Calculated properties

r2SCAN ΔSCF on r2SCAN+rVV10 geometries predicts that a C atom (bonded to 2 O and C, and to N of the surface) of intact adsorbed acetic acid on aminated monoclinic HfO2(001), with 3.8 bridging NH2 and 3.8 bridging OH per nm² (coverage 0.95 per nm²) (remark: not checked against measurements; the surface is metastable, as it has a lower form; at best metastable, as a reacted form is lower; a bond of the surface opens) has a core-level C 1s binding-energy shift (relative to C bonded to 2 O and C in gaseous AcOH) of -1.66 eV, an initial-state part of the C 1s shift (relative to C bonded to 2 O and C in gaseous AcOH) of 0.34 eV and a final-state (screening) part of the C 1s shift (relative to C bonded to 2 O and C in gaseous AcOH) of -2.00 eV.
r2SCAN ΔSCF on r2SCAN+rVV10 geometries predicts that a C atom (bonded to 3 H and Al; C-Al 1.94 Å) of intact adsorbed AlMe2(OiPr) on dried amorphous SiO2 surface with strained, exposed Si and a free OH density of 1.4 nm⁻² (at a coverage of 0.69/nm²) (remark: not checked against measurements; one small patch, and a learned potential made the glass; the surface is metastable, as it has a lower form; at best metastable, as a reacted form is lower) has a core-level C 1s binding-energy shift (relative to C bonded to 3 H and Al in gaseous AlMe2(OiPr)) of -0.74 eV, an initial-state part of the C 1s shift (relative to C bonded to 3 H and Al in gaseous AlMe2(OiPr)) of 0.14 eV and a final-state (screening) part of the C 1s shift (relative to C bonded to 3 H and Al in gaseous AlMe2(OiPr)) of -0.88 eV.
PBEsol ΔSCF on r2SCAN+rVV10 geometries gives a C atom (bonded to H, 2 C and Ru; one of 5 alike) of intact adsorbed (2,4-dimethylpentadienyl)(ethylcyclopentadienyl)ruthenium on Ru(0001) with a quarter monolayer of atomic oxygen adsorbed at hcp hollows in a (2×2) arrangement (at a coverage of 0.99/nm²) (remark: not checked against measurements) a core-level C 1s binding-energy shift (relative to C bonded to H, 2 C and Ru in gaseous Ru(EtCp)(dmpd), 1.43, 1.43 and 2.18 Å from its heavy neighbours, after adding the adsorbate-free surface's work function) of 0.31 eV.